First-principles data

crystal  system  theory  remark  mean bond length ⟨r⟩ of the stretching bonds [Å]
hydroxylated α-cristobalite SiO2(101) (single silanols, 4.9 OH/nm²)  band of the C-C stretch of CH2 bonded to C and O (mixed with the rock of CH2 bonded to C and O; one mode per cell) at the reacting site after the step O-HfCl3* + glycol → O-HfCl2(OCH2CH2OH)* + HCl (earlier: HfCl4 binds at O-H and loses Cl as HCl), in-plane cell area of 1.6 nm²  rev-vdW-DF2  the product may have lower forms  1.517